Simulation summary

According to r2SCAN+rVV10, a free-standing (111) film of 5 cation layers cut from polar orthorhombic (Pca21) ZrO2 (polar axis c, at +1.5% biaxial strain, bare) (remark: not checked against measurements) has a mean bond length in cation plane 1 from the P+ surface of 2.118 angstrom, a mean bond length in cation plane 2 from the P+ surface of 2.142 angstrom, a mean bond length in cation plane 3 from the P+ surface of 2.141 angstrom, a mean bond length in cation plane 4 from the P+ surface of 2.145 angstrom and a mean bond length in cation plane 5 from the P+ surface of 2.131 angstrom.
According to r2SCAN+rVV10, a free-standing (001) film of 8 cation layers cut from tetragonal (P42/nmc) HfO2 (indexed on a 3.6 × 3.6 × 5.2 Å cell, with 2 × (O replaced by 2 F) on each face per 25 Å² cell) (remark: not checked against measurements; the film left that phase as it relaxed, and what it became depends on the search) has a mean bond length in cation plane 1 from each surface, averaged over both sides of 2.144 angstrom, a mean bond length in cation plane 2 from each surface, averaged over both sides of 2.131 angstrom, a mean bond length in cation plane 3 from each surface, averaged over both sides of 2.155 angstrom and a mean bond length in cation plane 4 from each surface, averaged over both sides of 2.147 angstrom.
According to r2SCAN+rVV10, a slab model of the orthorhombic Pca21 Hf0.5Zr0.5O2 (111) surface (free-standing, 5 cation layers) (polarization along c, alternating Hf/Zr cation planes, 45 Å² surface cell with 1 O added per face in a peroxo configuration) (remark: not checked against measurements) has a mean bond length in cation plane 1 from the P+ surface of 2.145 angstrom, a mean bond length in cation plane 2 from the P+ surface of 2.129 angstrom, a mean bond length in cation plane 3 from the P+ surface of 2.130 angstrom, a mean bond length in cation plane 4 from the P+ surface of 2.130 angstrom and a mean bond length in cation plane 5 from the P+ surface of 2.141 angstrom.